Calculated properties

Compound	Space group	Case	Theory	Remark	Calculated E_gap [eV]	experiment
ScCuOS	P4/nmm	(100) surface, 7.2 Å film	hybrid DFT (HSE06)	doubtful: the cells may differ in a second way, such as a distortion that only some of them made, so their differences needn't come from the stated change	2.58	-
Rh4Pd	-	(001) film, about 14 Å thick ({110} on the underlying cubic axes), with Ir for the outermost Rh	DFT (r2SCAN)	-	0.00	-
Hf4Zr2CO2	#12	-	LAK	-	0.00	-
ZrAuCu	P-6m2	(11-20) surface, 13.4 Å film	DFT-LDA	-	0.00	-
(110)-oriented ScZrZn2 surface	#123	4.6 Å film	HSEsol+SOC	-	0.00	-
(101)-oriented Ca3Ga2O6 surface	#139	11.1 Å film	DFT (r2SCAN)	-	2.34	-
(10-10)-oriented NaGeSb surface	#186	10.4 Å film	MS-PBEl	-	0.00	-
Sc2AlN3	#11	-	hybrid DFT (HSE06)	-	1.50	-
SrMgPd2	#166	-	BLYP	-	0.00	-
(110)-oriented SrRhAuGa2 surface	#129	4.4 Å film	hybrid DFT (HSE06)	-	0.00	-
(10-10)-oriented ScAgSe2 surface	#164	6.7 Å film	hybrid DFT (HSE06)	-	2.31	-
Tl5BiTe4	-	(110) film, about 9 Å thick (on the ordered crystal's own axes), with Rb for the outermost Tl	HSE12s	-	1.31	-
(100)-oriented ScNbSi surface	#129	7.7 Å film	DFT (PBEsol)	-	0.00	-
(11-20)-oriented Ba2H3I surface	#164	11.1 Å film	DFT-LDA	-	2.35	-
Sr2AlO4	I4/mmm	(001) surface, 12.4 Å film	HISS	-	0.00	-
(111)-oriented vacancy-ordered double perovskite cesium hafnium bromide surface	#225	12.4 Å film	DFT (PBEsol)	-	3.29	-
(110)-oriented Ba3Ga2 surface	#15	18.4 Å film	hybrid DFT (HSE06)	-	0.00	-
Na5PO4Te	#129	-	DFT (PBEsol)	-	2.67	-
TaCo2NiSi5	P3m1	-	hybrid DFT (HSE06)	-	0.00	-
La2OSe2	#36	-	hybrid DFT (HSE06)	-	2.85	-
MoAs2 (molybdenum diarsenide)	#36	(010) facet, 11.7 Å film	MS1	-	0.00	bulk MoAs2 (C2/m): band gap = 0 eV (a metal, no gap)
Li2GeS3	Imm2	-	hybrid DFT (HSE06)	-	2.35	-
Bi3SbS6	-	(110) film, about 8 Å thick (on the ordered crystal's own axes), with Te for the outermost S	hybrid DFT (HSE06)	-	0.94	-
CaSb2F12	#2	sheet, 1 layer	HISS+SOC	-	8.93	-
Ba5Ga2Bi5	C2/m	(110) surface, 9.0 Å film	DFT (PBEsol)	-	0.00	-
V3S2	I4/mmm	sheet, 1 layer	r2SCAN+D3(BJ)	-	0.00	-
Rb2O4ICl	#12	-	SCAN+rVV10	-	1.88	-
WMoSn	#139	-	DFT-LDA	-	0.00	-
(100)-oriented TaNi5 surface	#65	7.2 Å film	hybrid DFT (HSE06)	-	0.00	-
(010)-oriented Pd3NiZn2 surface	#65	12.7 Å film	hybrid DFT (HSE06)	-	0.00	-
(110)-oriented Ti2Nb2CN3 surface	#99	6.5 Å film	hybrid DFT (HSE06)	-	0.00	-
(100)-oriented orthorhombic VIr surface	-	11.5 Å film	hybrid DFT (HSE06)	-	0.00	-